Computed values

[HSE06] calcium selenate (Cmce): theoretical minimum direct band gap = 6.13 eV, theoretical energy gap including spin-orbit interaction = 5.88 eV
[HSE06] SrZn2F6 (P-31m): theoretical minimum direct band gap = 7.36 eV, theoretical energy gap including spin-orbit interaction = 7.12 eV